Calculated properties

When WCu₂In in #123 is calculated with DFT (r2SCAN), the heat of formation is 0.31 eV/atom.

We ran hybrid DFT (HSE06) on MgSn₅ in #65 (remark: doubtful: it relaxed to a cell whose proportions differ from the given one's by over 8%) and found that its heat of formation is 0.09 eV/atom.

We ran RPA@r²SCAN on ZrAgAl in P-6m2 and found that its heat of formation is -0.30 eV/atom.

We ran DFT (PBEsol) on K₂AgPO₄ in #121 and found that its heat of formation is -1.80 eV/atom.